Computed values

Within ωB97X-D3(BJ), gaseous TaF4(OiPr)⁺ (doublet, cation of: tetrafluoro(isopropoxo)tantalum) is found to have a θ_max(F–Ta–O) of 174 degrees.
gaseous TaF3(OH)⁻ (singlet, anion of: trifluoro(hydroxo)tantalum) was studied in ωB97X-D3(BJ), where its θ_max(F–Ta–O) equals 177 degrees.
gaseous TaF4(OH)⁻ (doublet, anion of: tetrafluoro(hydroxo)tantalum) was studied in ωB97X-D3(BJ), where its θ_max(F–Ta–O) equals 118 degrees.